Simulation summary

crystal	case	method	remark	result
CsCl-type RhAl(110) with a flat, clean surface	100 Å² surface cell	PBEsol + Boltzmann transport	the same calculation in r2SCAN missed its lab check on pure metals	diffuseness 1 - p of electron scattering (share of drift momentum lost, 0 if specular) 0.102; added resistivity times thickness per surface of a thick film (averaged over current directions) 2.83 μΩ cm nm; added resistivity times thickness per surface of a thick film (current along [001]) 1.80 μΩ cm nm; added resistivity times thickness per surface of a thick film (current along [1-10]) 3.82 μΩ cm nm; diffuseness 1 - p of electron scattering (share of drift momentum lost, 0 if specular) (before relaxation) 0.098; added resistivity times thickness per surface of a thick film (if it were fully diffuse) 27.70 μΩ cm nm
Pnma Ru2Si(010) with a flat, clean surface	primitive surface cell	LAK + Boltzmann transport	the same calculation in r2SCAN missed its lab check on pure metals	diffuseness 1 - p of electron scattering (share of drift momentum lost, 0 if specular) 0.456; added resistivity times thickness per surface of a thick film (averaged over current directions) 17.68 μΩ cm nm; added resistivity times thickness per surface of a thick film (current along [100]) 15.56 μΩ cm nm; added resistivity times thickness per surface of a thick film (current along [001]) 19.71 μΩ cm nm; diffuseness 1 - p of electron scattering (share of drift momentum lost, 0 if specular) (before relaxation) 0.464; added resistivity times thickness per surface of a thick film (if it were fully diffuse) 38.81 μΩ cm nm